{"formula": "Al3Ru2Mg", "sg": "P4/mmm, no. 123", "xc": "DFT (LDA)", "enthalpy of formation [eV per atom]": -0.5}